First-principles data

amorphous In-Ga-Zn-O (In:Ga:Zn = 1:2:1), Ga atom (bonded to 4 O and 1 H; to 5 O without the defect; 1.98 Å from the defect) at an O vacancy with one H 2.4 Å away (charge -1; as H on metal; the missing O was bonded to 3 Ga; the metals nearest to the vacant site are Ga at 1.4 Å, Zn at 2.0 Å, Ga at 2.3 Å, Zn at 3.0 Å and Ga at 3.2 Å)
functional: DFT-r2SCAN
remark: not checked against measurements; a learned potential made the glass; metals trap two of the electrons, and in HSE06 such forms are almost never as stable as charge +1; without the cell's charged background, about 0.2 eV higher per unit of positive charge; with the core hole its sign may differ
ΔEB(Ga 1s, initial state) with respect to the pristine-film Ga average: 0.07 eV
initial-state Ga 1s core-level binding energy shift relative to the same atom in the defect-free structure: 0.28 eV

amorphous In-Ga-O with In:Ga = 1:5, Ga atom (bonded to 4 O; to 5 O without the defect; 2.16 Å from the defect) at an O vacancy (charge 0; the missing O was bonded to 3 Ga; nearest metals Ga at 1.9 Å, Ga at 2.2 Å, Ga at 2.4 Å, Ga at 2.6 Å and Ga at 3.9 Å)
functional: DFT-r2SCAN
remark: not checked against measurements; a learned potential made the glass; with the core hole its sign may differ
ΔEB(Ga 1s, initial state) with respect to the pristine-film Ga average: -0.27 eV
initial-state Ga 1s core-level binding energy shift relative to the same atom in the defect-free structure: 0.23 eV

amorphous Ga-Zn oxide (Ga:Zn = 2:1), Ga atom (bonded to 4 O; 3.65 Å from the defect) at interstitial H (charge +1; as a hydroxyl; nearest metals Ga at 2.4 Å, Zn at 2.5 Å, Zn at 2.6 Å, Ga at 2.8 Å and Ga at 3.1 Å)
functional: DFT-r2SCAN
remark: not checked against measurements; a learned potential made the glass; without the cell's charged background, about 0.2 eV higher per unit of positive charge; with the core hole its sign may differ
ΔEB(Ga 1s, initial state) with respect to the pristine-film Ga average: 0.42 eV
initial-state Ga 1s core-level binding energy shift relative to the same atom in the defect-free structure: 0.15 eV

amorphous In-Ga-Zn-O (In:Ga:Zn = 3:2:1), Ga atom (bonded to 4 O; 2.33 Å from the defect) at interstitial H (charge -1; as a hydroxyl; nearest metals Ga at 2.3 Å, Ga at 2.6 Å, Zn at 2.6 Å, Ga at 2.7 Å and In at 2.9 Å)
functional: DFT-r2SCAN
remark: not checked against measurements; a learned potential made the glass; it may ionize in a larger cell; metals trap two of the electrons, and in HSE06 such forms are almost never as stable as charge +1; without the cell's charged background, about 0.2 eV higher per unit of positive charge; with the core hole its sign may differ
ΔEB(Ga 1s, initial state) with respect to the pristine-film Ga average: 0.33 eV
initial-state Ga 1s core-level binding energy shift relative to the same atom in the defect-free structure: 0.42 eV